{"formula": "B1 TiC", "xc": "DFT-PBE", "density of states N(E) averaged over approximately EF ± 0.2 eV [states/eV per atom]": 0.150, "average band velocity magnitude at EF [10⁵ m/s]": 5.697}